Computed values

Li₃HoBr₆ in C2/m was studied in r2SCAN+rVV10, where its ΔHf equals -1.89 eV per atom. Within r2SCANh, Mg₃P₂Te in P6₃22 is found to have a ΔHf of -0.64 eV per atom. Within r²SCAN, Li₄Cr₃O₈ in F222 is found to have a ΔHf of -2.19 eV per atom. NaSrFeF₆ in P3̄1c was studied in r2SCAN+U, where its ΔHf equals -3.27 eV per atom. Within r²SCAN, Mo4CrGeB2 in I4/mcm (no spin) is found to have a ΔHf of -0.30 eV per atom. CsCr2F6 in Imma was studied in HSE06, where its ΔHf equals -2.99 eV per atom. Pb₂ZrTiO₆ (PZT 50/50) in P4mm was studied in GGA-PBE, where its ΔHf equals -2.37 eV per atom. Within GGA-PBE, HfIrAu in F4̄3m is found to have a ΔHf of -0.32 eV per atom. Ca₃In₂Te₄ in P3̄m1 was studied in r²SCAN, where its ΔHf equals -1.36 eV per atom. Within r²SCAN, Mg3Zr2Cl2F12 in C2/m is found to have a ΔHf of -3.66 eV per atom. Mn₃RhAl₄ in P4/mmm was studied in r²SCAN, where its ΔHf equals -0.48 eV per atom. Gd₃Ag₇In₂ in I4/mmm was studied in r²SCAN, where its ΔHf equals -0.30 eV per atom. SrSnN₂ in Pbca was studied in r²SCAN, where its ΔHf equals -0.47 eV per atom. NaAlVF6 in Imma was studied in r²SCAN, where its ΔHf equals -3.39 eV per atom. Within r²SCAN, LuYFe3Co in P63mc is found to have a ΔHf of -0.08 eV per atom. Within r²SCAN, Mn2NbN3 in Cc is found to have a ΔHf of -0.83 eV per atom. Li₅CaYbBi₃ in I4mm was studied in r2SCAN+rVV10, where its ΔHf equals -0.79 eV per atom. Within r²SCAN, Ti₇C₂O₃N₂ in R3̄m is found to have a ΔHf of -2.05 eV per atom. Within r²SCAN, Pb₂YAgSe₄ in Cmmm is found to have a ΔHf of -1.00 eV per atom. Within r²SCAN, Eu3AuO6 in P-1 is found to have a ΔHf of -2.47 eV per atom. Within r²SCAN, Pb₃O₄ (red lead) in P4₂/mbc is found to have a ΔHf of -1.17 eV per atom. Measurements on Pb3O4 (P42/mbc) find a formation enthalpy of -171.7 kcal/mol (red lead, 298 K). EuAl₂Te₄ in I422 was studied in GGA-PBE, where its ΔHf equals -0.81 eV per atom. FeSb₂O₆ in P4₂/mnm was studied in GGA-PBE, where its ΔHf equals -1.28 eV per atom. Cs5ScO2I4 in P-1 was studied in r²SCAN, where its ΔHf equals -2.12 eV per atom.